With r2SCAN meta-GGA, we obtain for the P21/c monoclinic phase of HfO2 with Sc dopants at 6.25% of cation sites and charge-neutralizing O vacancies at 1.56% of sites (+1% biaxial strain relative to the polar phase's (001) plane, lowest-energy orientation for this phase, one Hf30Sc2O63 SQS cell) (remark: not checked against measurements) a shortest edge of the pseudocubic cell of 5.080 Å, a middle edge of the pseudocubic cell of 5.241 Å and a longest edge of the pseudocubic cell of 5.292 Å.
Calculations on P21/c-phase Hf0.5Zr0.5O2 with 12.5% of the cation sites taken by Nb and 6.25% of the anion sites taken by N (unstressed, disorder represented by a single Hf14Zr14Nb4O60N4 quasirandom cell) with r2SCAN meta-GGA (remark: not checked against measurements) yield a shortest edge of the pseudocubic cell of 5.114 Å, a middle edge of the pseudocubic cell of 5.180 Å and a longest edge of the pseudocubic cell of 5.308 Å.
Calculations on antipolar orthorhombic Pbca ZrO2 with a calcium cation fraction of 3.12% and a compensating oxygen-vacancy concentration of 1.56% of O sites (+3% biaxial strain relative to the polar phase's (111) plane, lowest-energy orientation for this phase, one Zr31CaO63 SQS cell) with r2SCAN meta-GGA (remark: not checked against measurements) yield a shortest edge of the pseudocubic cell of 5.135 Å, a middle edge of the pseudocubic cell of 5.170 Å and a longest edge of the pseudocubic cell of 5.346 Å.
Calculations on tetragonal (P42/nmc) Hf0.5Zr0.5O2 with Mn on 9.38% of the cation sites and compensating vacancies on 4.69% of the O sites (stress-free, one quasi-random Zr15Hf14Mn3O61 cell) with r2SCAN meta-GGA (remark: not checked against measurements; the tetragonal cell is distorted, and is tetragonal only on average; an electronic state is unsure) yield a shortest edge of the pseudocubic cell of 5.109 Å, a middle edge of the pseudocubic cell of 5.116 Å and a longest edge of the pseudocubic cell of 5.118 Å.